Simulation summary

A Si atom (in C3H10NOSi; bonded to O, N and C, and to O of the surface) of the adsorbed product of the step O-SiMe2(NMe2)* + H2O → O-SiMe(NMe2)(OH)* + CH4 (earlier: SiMe2(NMe2)2 binds at O-H and loses NMe2 as HNMe2) on α-cristobalite SiO2(101) with 4.9 single silanols per nm² (coverage 0.61 per nm²) was studied in r2SCAN on r2SCAN+rVV10 geometries (remark: the product may have lower forms), where its Si Bader charge (ground state) equals 3.07 e, its atoms-in-molecules (AIM) charge on Si with the core vacancy present and its charge counted equals 2.92 e and its screening electrons gained by the adsorbate with the core hole (Bader count, which overstates charge transfer) equals 0.21.
Within r²SCAN, an O atom (bonded to 2 In and 1 Ga at 1.85 to 2.30 Å) in low-density amorphous InGaZnO4 (4.75 g/cm³) (quenched, defect-free, sample ID 3) (remark: such values missed their lab check; a learned potential made the glass) is found to have a ¹⁷O quadrupolar coupling constant C_Q of 4.82 MHz and a ηQ of 0.76.
Within CCSD(T)//ωB97X-D3(BJ), dissociative electron ionisation of isolated GeH2(OH2) (products: GeH2, H2O⁺, 2 e⁻) (remark: not checked against measurements) is found to have a reaction threshold energy from thermochemistry at 0 K of 12.99 eV.
Within r²SCAN, an O vacancy holding one H (charge 0; as H on metal; the missing O was bonded to 3 In and 1 Ga; nearest metals Ga at 1.8 Å, In at 2.2 Å, In at 2.4 Å, In at 2.8 Å and Ga at 3.0 Å) in In-Ga-O in the amorphous phase (In:Ga at. ratio 1:2) (remark: not checked against measurements; a learned potential made the glass; this form is never the stable one in HSE06) is found to have an In, Ga and H hyperfine-induced ESR width (SD of the full spectrum about its centre) of 263.0 mT, a root-mean-square width of the entire electron spin resonance spectrum arising from indium, gallium and hydrogen hyperfine interactions (neglecting the nucleus that broadens it most) of 40.6 mT and a participation ratio (PR) of the spin density as a fraction of a roughly 180-atom cell of 0.045.
An O atom (bonded to 2 In and 2 Zn; 3.28 Å from the defect) at an O vacancy (charge 0; the missing O was bonded to 3 In and 1 Ga; nearest metals In at 1.7 Å, Ga at 1.7 Å, In at 2.6 Å, In at 2.8 Å and In at 3.5 Å) in amorphous In-Ga-Zn oxide (In:Ga:Zn = 3:1:1) was studied in LAK on r2SCAN geometries (remark: such values missed their lab check; a learned potential made the glass), where its ¹⁷O quadrupolar coupling constant C_Q equals 2.29 MHz.
Within r2SCAN ΔSCF, an O atom (neighbours Zn at 1.82 Å (which has 3 O), Zn at 2.00 Å (4 O), Zn at 2.06 Å (4 O), Zn at 2.16 Å (4 O); 2.46 Å from the defect) at an O vacancy (charge +2; the missing O was bonded to 4 Zn; nearest metals Zn at 2.1 Å, Zn at 2.3 Å, Zn at 2.3 Å, Zn at 2.4 Å and Zn at 2.9 Å) in Ga-Zn-O in the amorphous phase (Ga:Zn at. ratio 1:5) (remark: not checked against measurements; a learned potential made the glass; without the cell's charged background, about 0.2 eV higher per unit of positive charge) is found to have an O 1s BE shift vs. mean O BE of the defect-free film of 0.25 eV.
Within scalar-relativistic r2SCAN, an isolated system of one neutral nickel atom and one neutral niobium atom (lowest state identified, negative values mean the niobium end is negative) is found to have a μ at 0.25 Å separation of -1.11 D, a μ at 0.3 Å separation of 1.59 D, a μ at 0.35 Å separation of 0.67 D, a μ at 0.4 Å separation of -0.55 D, a μ at 0.45 Å separation of 2.95 D and a μ at 0.5 Å separation of 2.25 D.
Within harmonic transition-state theory on RPBE//rev-vdW-DF2, the reaction NH3* + Cl* → NH2* + HCl* on Al-terminated Al3Ta(110) is found to have a log10 kb (s⁻¹ per site, unit coverages) at 300 °C of 8.7.
Within rev-vdW-DF2, an adlayer of cod on Pt(111) (1.29 nm² cell, cod: 1,5-cyclooctadiene) is found to have a Φ at 0.8 adsorbates per nm² of 4.77 eV, an average net Bader charge on each adsorbate at 0.8 nm^-2 of 0.17 e, a Φ at 1.6 adsorbates per nm² of 4.17 eV, an average net Bader charge on each adsorbate at 1.6 nm^-2 of 0.04 e, a Φ at 2.3 adsorbates per nm² of 4.08 eV and an average net Bader charge on each adsorbate at 2.3 nm^-2 of -0.01 e.
Within r²SCAN, the O–H complex (O_i–H_i) in β-Ga2O3 (charge-state-specific ground-state geometry) (remark: the pair may not be bound; the supercell may bias an open shell's anisotropy; not checked against measurements) is found to have a dΔE_f/dε for (001) in-plane biaxial strain (positive in tension), q = +2, εF = 0 at the VBM of -178 meV/% and a strain derivative of the defect formation energy under uniaxial tension along [100], charge state +2, Fermi level at the VBM of -35 meV/%.
An O atom (of a hydroxyl; neighbours Ga at 1.97 Å (which has 5 O), Zn at 2.08 Å (4 O), In at 2.32 Å (3 O); H at 0.987 Å; 0.99 Å from the defect) at interstitial H (charge -1; as a hydroxyl; nearest metals Ga at 2.4 Å, Zn at 2.4 Å, Ga at 2.6 Å, In at 2.8 Å and Zn at 2.9 Å) in non-crystalline In–Ga–Zn oxide with [In]:[Ga]:[Zn] = 2:2:1 was studied in r2SCAN ΔSCF (remark: a learned potential made the glass; it may ionize in a larger cell; metals trap two of the electrons, and in HSE06 such forms are almost never as stable as charge +1; without the cell's charged background, about 0.2 eV higher per unit of positive charge), where its O 1s BE shift vs. mean O BE of the defect-free film equals 1.71 eV.
Within LDA, Hf0.5Zr0.5O2:Ge (polar orthorhombic, Pca2_1) with Ge on 3.12% of cation sites and 3.12% of O sites vacant, the vacancies uncompensated (no applied stress, random alloy modelled by one Zr16Hf15GeO62 SQS, single-domain, axis convention: 1 the longest axis, 3 parallel to P on the fluorite-referenced branch) (remark: not checked against measurements) is found to have an e33 of -1.71 C/m2, an e31 of -1.24 C/m2, an e32 of -1.75 C/m2, an e15 of -0.16 C/m2 and an e24 of 0.73 C/m2.
the surface reaction CH3NH_ads → CH3N_ads + H_ads on CoSi2(110), Co/Si termination was studied in r2SCAN+rVV10//rev-vdW-DF2 (remark: not checked against measurements), where its reaction energy relative to isolated adsorbed species, without coadsorbate interactions equals 0.04 eV.
Ga-doped tetragonal (P42/nmc) Hf0.5Zr0.5O2 with Ga on 6.25% of cation sites and compensating vacancies on 1.56% of O sites (εxx = εyy = -1% referred to the polar phase's (111) plane, this phase's own lowest-energy orientation, one SQS realization, Hf15Zr15Ga2O63) was studied in PBEsol (remark: not checked against measurements; the tetragonal cell is distorted, and is tetragonal only on average), where its shortest edge length of the pseudo-cubic unit cell equals 5.055 angstrom, its intermediate axis length of the pseudocubic unit cell equals 5.071 angstrom and its pseudocubic long-axis length equals 5.161 angstrom.
the aqueous equilibrium [Cu(C2H5O7P2)(H2O)4]⁻ ⇌ [Cu(C2H5O7P2)(OH)(H2O)2]²⁻ + H2O + H⁺ (ligand, in any protonation state: 1-hydroxyethane-1,1-diphosphonate) was studied in ωB97M-V/SMD//B3LYP-D4 with 12 explicit outer waters (remark: this method missed its lab check; the method's mean absolute error on like measurements is 1.6 log units), where its dissociation constant (pKa, 25 °C) equals 7.3 and its standard Gibbs energy of reaction (ΔrG°) at 25 °C equals 41.7 kJ/mol.
Within LDA, the 4-formula-unit SrTiO3 perovskite supercell with 1 Zr substituted for Ti (coherent (111) film in the P1 phase at 0% in-plane strain, pseudocubic frame with a ≤ b ≤ c) (remark: not checked against measurements; for one orientation of the dopants; the cell is polar, so this may be a frozen ferroelectric's response; omits the quantum motion that keeps real SrTiO3 non-polar; includes local shifts around the defects) is found to have a formal-charge ionic polarization of 11.0 μC/cm2.
hexagonal GaN (P63mc) with S substituting for 2.78% of the N atoms (1.2×10²¹ cm⁻³) (periodically repeated neutral dopants, lattice constants fixed at the undoped r2SCAN values, no SOC) was studied in LAK on r2SCAN geometries (remark: not checked against measurements), where its electron Fermi energy (EF − Ec) from the unperturbed host band structure at the same carrier concentration equals 1.299 eV and its DOS(EF) of the pristine host under equivalent rigid-band electron doping equals 2e+21 per eV per cm³.
Within r2SCAN+rVV10, a surface Si atom (bonded to 3 Si, and to C and Al of the adsorbate; 0.4 Å below the adsorbate-free surface's top heavy atom) beside intact adsorbed AlHMe2 on p(2×2) asymmetric-dimer reconstruction of clean Si(100) (coverage 0.85 × 10¹⁴ cm⁻²) (remark: at best metastable, as a reacted form is lower) is found to have a smallest bonded Si–Si distance of 2.38 angstrom, a longest Si–Si bond length of 2.43 angstrom, a length of the Si-C bond to the adsorbed species of 2.03 angstrom and a length of the Si-Al bond to the adsorbed species of 2.68 angstrom.
Trichloro(cyclopentadienyl)hafnium adsorbed on a-TiO2 (4.1 OH/nm²) (supercell area of 1.46 nm²) was studied in transition-state theory on optB88-vdW//r2SCAN+rVV10 (remark: not checked against measurements; one patch of a glass that a learned potential made), where its Arrhenius E_des for intact molecular desorption at 250 °C equals 1.57 eV, its log10(k_des/s⁻¹) for molecular desorption at 150 °C equals 0.4, its log10(k_des/s⁻¹) for molecular desorption at 250 °C equals 4.0, its log10(k_des/s⁻¹) for molecular desorption at 350 °C equals 6.4 and its log10(k_des/s⁻¹) for molecular desorption at 450 °C equals 8.2.
Within r²SCAN, an In atom (bonded to 5 O; 2.62 Å from the defect) at an O vacancy (charge +2; the missing O was bonded to 2 In and 1 Ga; nearest metals In at 2.2 Å, Ga at 2.3 Å, In at 2.6 Å, In at 3.0 Å and Ga at 3.4 Å) in amorphous In-Ga-Zn oxide (In:Ga:Zn = 3:2:1) (remark: not checked against measurements; a learned potential made the glass; without the cell's charged background, about 0.2 eV higher per unit of positive charge; with the core hole its sign may differ) is found to have an In 1s XPS binding energy shift (initial-state approximation) referenced to the mean of all In sites in the defect-free film of 0.39 eV and an initial-state chemical shift of the In 1s XPS binding energy from the same atom's defect-free value of 0.45 eV.
Within HSE06 on r2SCAN geometries, an In atom (neighbours O at 2.04, 2.14, 2.15, 2.33 and 2.38 Å; nearest metal Ga at 3.22 Å; 4.68 Å from the defect) at interstitial H (charge 0; as H on metal; nearest metals In at 1.9 Å, Ga at 2.5 Å, In at 3.0 Å, Zn at 3.2 Å and In at 3.3 Å) in non-crystalline In–Ga–Zn oxide with [In]:[Ga]:[Zn] = 2:1:1 (remark: a learned potential made the glass; the structure isn't a minimum in HSE06; this form is never the stable one in HSE06) is found to have a s-orbital spin population in the atom's PAW sphere of -0.003 electrons, a p component of the local spin magnetization in the PAW sphere of -0.001 electrons and a spin-up minus spin-down d occupation in the atom's PAW sphere of 0.001 electrons.
The reaction [C6H5N]H* + Hf(NEtMe)4 → [C6H5N]Hf(NEtMe)3* + HNEtMe (Hf(NEtMe)4 = tetrakis(ethylmethylamido)hafnium) at a full inhibitor layer of aniline (bound by aniline + OH* → C6H6N* + H2O; 4.2 per nm²), less one molecule per cell, on a-HfO2 (6.7 OH/nm²) (supercell area of 1.19 nm²) was studied in r2SCAN+rVV10 (remark: one patch of a glass that a learned potential made), where its shorter reacting H–N bond distance at the saddle point equals 1.20 angstrom, its longer active H-N distance in the transition state equals 1.42 angstrom, its shorter reacting Hf–N bond distance at the saddle point equals 2.19 angstrom and its longer active Hf-N distance in the transition state equals 3.98 angstrom.
Within B2GP-PLYP-D3(BJ)//ωB97X-D3(BJ), the gas-phase dissociative ionization e⁻ + Nb(NtBu)F3 → NbF3 + NtBu⁺ (rearranged) + 2 e⁻ (remark: not checked against measurements; a ground state's spin is unsure) is found to have a reaction threshold energy from thermochemistry at 0 K of 12.02 eV.
Within PBE0-D3(BJ)//ωB97X-D3(BJ), gas-phase negative ion formation via e⁻ + C3H6 → CH3CCH2 + H⁻ (parent molecule: propene) (remark: not checked against measurements) is found to have a reaction threshold energy from thermochemistry at 0 K of 3.80 eV.
Within BEEF-vdW on rev-vdW-DF2 geometries, an ordered monolayer of the sulfonic acid C18H38O3S (R-SO3H → RSO3* + ½ H2, R = octadecyl) on bare Co(0001) surface (remark: this kind of calculation missed its lab check) is found to have an energetically most favorable coverage on a per-molecule basis (out of 3.17, 3.81 and 4.76) of 3.17 molecules/nm².
A Ga atom (bonded to 4 O; to 5 O without the defect; 3.84 Å from the defect) at an O vacancy (charge +2; the missing O was bonded to 2 In, 1 Ga and 1 Zn; nearest metals Ga at 2.1 Å, In at 2.3 Å, Zn at 2.5 Å, In at 2.7 Å and Ga at 3.6 Å) in amorphous In-Ga-Zn oxide (In:Ga:Zn = 1:3:2) was studied in r²SCAN (remark: such values missed their lab check; a learned potential made the glass; includes a lasting rearrangement of the glass), where its ⁷¹Ga C_Q equals 19.5 MHz and its ηQ equals 0.61.
the gas-phase oxidative addition Ir(acac)(cod) + SiH4 → IrH(SiH3)(acac)(cod) (acac: acetylacetonate, cod: 1,5-cyclooctadiene) was studied in PW6B95-D3(BJ)//ωB97X-D3(BJ) (remark: the same calculation in ωB97M-V missed its lab check on activation energies), where its enthalpy of activation at 298 K (singlet pathway, from separated reactants) equals 25.5 kJ/mol.
the gas-phase reaction [GaH2(NMe2)]2 → 2 GaH2(NMe2) was studied in a collision-limit estimate on r2SCAN-D4//PBE0-D3(BJ) (remark: not checked against measurements), where its upper-bound log10 k(p→∞) at 200 °C, with k in s⁻¹ equals -1.0, its upper-bound log10 k(p→∞) at 300 °C, with k in s⁻¹ equals 2.5 and its upper-bound log10 k(p→∞) at 400 °C, with k in s⁻¹ equals 5.0.
Within ωB97X-D3(BJ), gaseous GeCl2(OH)⁻ (singlet, anion of: dichloro(hydroxo)germanium) is found to have a charge on the Ge atom from Hirshfeld population analysis (HPA) of 0.08 e, a Hirshfeld partial charge on each chlorine atom of -0.40 e and an OH group charge (Hirshfeld) of -0.29 e.
the elementary step C2H5* → CH3CH* + H* on the Si-terminated (210) surface of TiSi (cell with b < c < a) was studied in RPBE//rev-vdW-DF2 (remark: not checked against measurements), where its reaction energy relative to isolated adsorbed species, without coadsorbate interactions equals 0.08 eV.
the gas-phase dissociative electron attachment e⁻ + isoprene → CH3C(CH2)CHCH + H⁻ (parent molecule: 2-methyl-1,3-butadiene) was studied in r2SCAN-D4//ωB97X-D3(BJ) (remark: not checked against measurements), where its reaction threshold energy from thermochemistry at 0 K equals 3.82 eV.
SrIrIn2 intermetallic (#63) (DFT-r2SCAN optimised structure, a0 < c0 < b0) was studied in HSE06 + Boltzmann transport with a constant relaxation time (remark: the same calculation in r2SCAN missed its lab check on Hall coefficients for a constant mean free path; the mean Hall coefficient's sign depends on the scattering that is assumed; so anisotropic that a polycrystal's value can lie far from the mean), where its weak-field ordinary Hall coefficient at 295 K with the magnetic field along the a axis equals -2.79 ×10⁻¹⁰ m³/C, its low-field Hall coefficient R0 for H ∥ b at T = 295 K equals 1.93 ×10⁻¹⁰ m³/C, its low-field ordinary RH (295 K, H ∥ c) equals 1.57 ×10⁻¹⁰ m³/C and its direction-averaged ordinary low-field Hall coefficient RH at 295 K (negative for electrons) equals 0.237 ×10⁻¹⁰ m³/C.